Computed values

Sc2Co3Pt in #166 | SevenNet-l3i5 (machine-learned potential) | lowest optical phonon at the zone centre (negative if imaginary) 55.84 cm⁻¹
NbRuAl2 in #123 | GGA-PBEsol | lowest optical phonon at the zone centre (negative if imaginary) 142.7 cm⁻¹ | resistivity from phonons at 300 K (in the basal plane) 16.21 μΩ cm | resistivity from phonons at 300 K (along c) 16.96 μΩ cm | electron-phonon coupling constant λ 0.443 | electrons' mean free path at 300 K 6.608 nm
InGa3N3As in #8 | PET-OMat-S (machine-learned potential) | lowest optical phonon at the zone centre (negative if imaginary) 72.59 cm⁻¹
AuIn4AlTe8 in #111 | GGA-PBEsol | lowest optical phonon at the zone centre (negative if imaginary) 24.92 cm⁻¹ | mean lattice thermal conductivity at 300 K 0.993 W/(m K) | lattice thermal conductivity across the c axis at 300 K 1.158 W/(m K) | mean lattice thermal conductivity at 300 K with a single isotope of each element 0.998 W/(m K)
Tl2SbBi in #122 | PET-OMAD-S (machine-learned potential) | lowest optical phonon at the zone centre (negative if imaginary) 15.43 cm⁻¹
SbNO in Cc, +0.5% biaxial strain in the (001) plane | PET-OMat-S (machine-learned potential) | lowest optical phonon at the zone centre (negative if imaginary) 140.3 cm⁻¹
NbRuAs in F-43m | LDA | lowest optical phonon at the zone centre (negative if imaginary) 205.8 cm⁻¹
CaFeO4 in #88 | r²SCAN | lowest optical phonon at the zone centre (negative if imaginary) 120.1 cm⁻¹